First-principles data

compound	space group	case	method	E_vac − E_CBM [eV]
MgMnGa2O6	R3	(10-17) surface, ending in O over Mg (out of MgGa), O and Mn, from the bulk band edges	r²SCAN+U	4.43
(100)-oriented Ca₅Ge₃O₁₁ surface	P1̄	outermost layer 2 O, subsurface Ca (out of CaGe), Ge (out of CaGe) and 2 O, from the bulk band edges	r2SCAN	2.13
Si2Se3S	Cm	(100) surface, ending in 2 Se over 2 Si, from the bulk band edges	r²SCAN+rVV10	3.57
(111)-oriented cubic BaF₂ surface	-	outermost layer F, subsurface Ba, from the bulk band edges	r2SCAN	0.49
(113)-oriented Ba₃Sc₂O₅S surface	P4/mmm	outermost layer a half-occupied layer of Sc₂S, subsurface 2 O, from the bulk band edges	HSE06	-0.44
Sr2InTaO6	C2/m	(001) surface, ending in half a plane of In over O, from the bulk band edges	r2SCAN	0.11
(001)-oriented Ba₂SrWO₆ surface	I4/m	outermost layer O, subsurface 2 Ba, from the bulk band edges	r2SCAN	0.95
(010)-oriented Sr₂MgBiSb surface	Cmc2₁	outermost layer Sr, subsurface Sb, from the bulk band edges	r²SCAN+rVV10	2.11
(011)-oriented Mg₂V₂O₇ surface	C2/c	outermost layer 2 O, subsurface O, from the bulk band edges	r2SCAN	5.02
CuCdF4	I4/mcm	(112) surface, ending in F over 2 F, from the bulk band edges	HSE06	3.86
(0001)-oriented Ag₃VSe₃S surface	R3m	outermost layer 3 Ag, subsurface S, from the bulk band edges	r²SCAN+rVV10	5.22
BaZrF6	Cmme	(111) surface, ending in F (out of BaF2) over F, BaF (out of BaF2) and Zr, from the bulk band edges	r2SCAN	1.93